Calculated properties

[DFT-LDA] tetragonal CdFeO2 (space group I4122) (remark: doubtful: it includes the strain energy of another functional's geometry): formation energy referenced to the P42/mmc phases of FeO and CdO = -26.81 meV per atom